Computed values

DFT (LDA) predicts that MoTaS₃Se (P3m1) (+2% uniaxial strain along [1-100]) has an electronic density of states near the Fermi level (within about 0.2 eV) of 0.435 states/eV per atom, an E(ε) − E(0) of 4.188 meV atom⁻¹ and a uniaxial normal stress (compression negative) of 3.700 GPa.
DFT (LDA) predicts that MnFe3B4 (Pm) (+2% biaxial strain in the (001) plane, other dimensions held) has an electronic density of states near the Fermi level (within about 0.2 eV) of 0.670 states/eV per atom, an electron spin polarization in an energy window around E_F of -68.74 % and a maximum site-projected spin moment of 1.605 μ_B.
WC gives intermetallic Cu₂NiSn (Amm2) an electronic density of states near the Fermi level (within about 0.2 eV) of 0.439 states/eV per atom.
WC predicts that Fe₂Sb (iron antimonide) (P4/nmm) (on the lattice of Fe2As) has an electronic density of states near the Fermi level (within about 0.2 eV) of 0.929 states/eV per atom, an electron spin polarization in an energy window around E_F of -27.04 % and a maximum site-projected spin moment of 1.610 μ_B.
WC predicts that intermetallic TiNbAl₆ (C2/m) (+2% biaxial strain in the (100) plane, other dimensions held) has an electronic density of states near the Fermi level (within about 0.2 eV) of 0.348 states/eV per atom.
vdW-DF2 predicts that intermetallic Be₄CuAl (F4̄3m) (-3% biaxial strain in the (110) plane) has an electronic density of states near the Fermi level (within about 0.2 eV) of 0.134 states/eV per atom.
DFT (LDA) gives ZrSi₃C₂Ge₂ (P3m1) (at 5 GPa) an electronic density of states near the Fermi level (within about 0.2 eV) of 0.320 states/eV per atom.
AM05 gives Au3Ag3Sn2 (P-6m2) (on the lattice of Au3Cu3Sn2) an electronic density of states near the Fermi level (within about 0.2 eV) of 0.241 states/eV per atom.
PW91 predicts that tetragonal rutile VO₂ (+1% uniaxial strain along [001]) has an electronic density of states near the Fermi level (within about 0.2 eV) of 0.499 states/eV per atom, an electron spin polarization in an energy window around E_F of 96.56 % and a maximum site-projected spin moment of 0.924 μ_B.
DFT (LDA) gives TlSe (thallium selenide) (F4̄3m) an electronic density of states near the Fermi level (within about 0.2 eV) of 0.587 states/eV per atom, a Fermi-surface average of v_F of 4.801 10⁵ m/s and an energy difference ΔE with respect to the I4/mcm phase of 194.1 meV atom⁻¹.
DFT-r2SCAN predicts that D03 AlCu₃ (on the lattice of Ni3Al) has an electronic density of states near the Fermi level (within about 0.2 eV) of 0.244 states/eV per atom and a Fermi-surface average of v_F of 12.50 10⁵ m/s.
GFN1-xTB (tight binding) gives 2H-NbSe₂ (-0.5% biaxial strain in the (0001) plane) (remark: doubtful: it relaxed to a cell whose proportions differ from the given one's by over 8%) an electronic density of states near the Fermi level (within about 0.2 eV) of 1.429 states/eV per atom, an E(ε) − E(0) of 0.126 meV atom⁻¹ and a mean in-plane stress σ_∥ (positive = tensile) of -0.554 GPa.
optB88-vdW gives AlB2-type ZrB₂ an electronic density of states near the Fermi level (within about 0.2 eV) of 0.104 states/eV per atom.
DFT-PBEsol predicts that DyLaNi2C4 (Amm2) (+1.2% biaxial strain in the (001) plane) has an electronic density of states near the Fermi level (within about 0.2 eV) of 0.987 states/eV per atom, an electron spin polarization in an energy window around E_F of -70.18 %, a maximum site-projected spin moment of 4.697 μ_B, an E(ε) − E(0) of 2.928 meV atom⁻¹ and a mean in-plane stress σ_∥ (positive = tensile) of 3.055 GPa.
DFT-PBEsol predicts that HfMoS₅ (hafnium molybdenum sulfide) (I4mm) has an electronic density of states near the Fermi level (within about 0.2 eV) of 0.566 states/eV per atom.
r2SCAN+rVV10 gives PdPtS2 (C2/m) an electronic density of states near the Fermi level (within about 0.2 eV) of 0.519 states/eV per atom.
DFT (LDA) predicts that Ba2SiVS6 (P-3m1) has an electronic density of states near the Fermi level (within about 0.2 eV) of 0.398 states/eV per atom.
DFT (LDA) gives Sc₂AuAlGe₂ (scandium gold aluminum germanide) (Pmm2) an electronic density of states near the Fermi level (within about 0.2 eV) of 0.453 states/eV per atom.
RPBE+SOC gives MoTi₂Si₆ (molybdenum titanium silicide) (P3̄m1) (at 5 GPa) an electronic density of states near the Fermi level (within about 0.2 eV) of 0.371 states/eV per atom.
DFT-PBEsol gives intermetallic TiRuBi (P6̄2m) (at 2 GPa) an electronic density of states near the Fermi level (within about 0.2 eV) of 0.886 states/eV per atom.
WC predicts that intermetallic MnFePt₃Ni₃ (P4̄m2) has an electronic density of states near the Fermi level (within about 0.2 eV) of 0.800 states/eV per atom, an electron spin polarization in an energy window around E_F of -17.24 % and a maximum site-projected spin moment of 3.308 μ_B.
DFT (LDA) predicts that intermetallic LiInAuSn (F4̄3m) has an electronic density of states near the Fermi level (within about 0.2 eV) of 0.437 states/eV per atom and a Fermi-surface average of v_F of 8.760 10⁵ m/s.
DFT-PBEsol gives hcp Ag (P6₃/mmc) an electronic density of states near the Fermi level (within about 0.2 eV) of 0.280 states/eV per atom and a Fermi-surface average of v_F of 13.34 10⁵ m/s.
DFT (LDA) gives ordered In₀.₅Ga₀.₅Bi (P3m1) (on the lattice of InGaSb2) an electronic density of states near the Fermi level (within about 0.2 eV) of 0.094 states/eV per atom.
DFT-PBE gives Hg3Sb (Pmmm) (at 4 GPa) an electronic density of states near the Fermi level (within about 0.2 eV) of 0.424 states/eV per atom and a Fermi-surface average of v_F of 9.362 10⁵ m/s.
DFT-r2SCAN gives hcp Cu (P63/mmc) an electronic density of states near the Fermi level (within about 0.2 eV) of 0.308 states/eV per atom and a Fermi-surface average of v_F of 10.50 10⁵ m/s.
WC gives Sn3C2Ge (P3m1) an electronic density of states near the Fermi level (within about 0.2 eV) of 0.230 states/eV per atom.
LAK predicts that Ti2NbTa2C5 (Imm2) has an electronic density of states near the Fermi level (within about 0.2 eV) of 0.312 states/eV per atom.
DFT-r2SCAN predicts that C54 TiSi₂ (+2% biaxial strain in the (001) plane, other dimensions held) has an electronic density of states near the Fermi level (within about 0.2 eV) of 0.348 states/eV per atom.
DFT-PBEsol predicts that NiMn (R-3m) (remark: doubtful) has an electronic density of states near the Fermi level (within about 0.2 eV) of 1.668 states/eV per atom and a Fermi-surface average of v_F of 2.806 10⁵ m/s.
RPBE gives Ca₂CuNiO₆ (calcium copper nickel oxide) (P4/mmm) an electronic density of states near the Fermi level (within about 0.2 eV) of 0.864 states/eV per atom, an electron spin polarization in an energy window around E_F of -62.03 % and a maximum site-projected spin moment of 0.369 μ_B.
DFT-r2SCAN predicts that tetragonal CsO₂ (I4/mmm) (+2% biaxial strain in the (001) plane, other dimensions held) has an electronic density of states near the Fermi level (within about 0.2 eV) of 2.330 states/eV per atom, a Fermi-surface average of v_F of 0.906 10⁵ m/s, an E(ε) − E(0) of 3.147 meV atom⁻¹ and a mean in-plane stress σ_∥ (positive = tensile) of 1.012 GPa.